Simulation summary

Crystal, Symmetry, Theory, Result
TiNbVW, F-43m, vdW-DF3-opt2, bulk modulus K 191 GPa
CsCuI2, P4/nmm, r²SCAN+D4, enthalpy of formation -1.08 eV per atom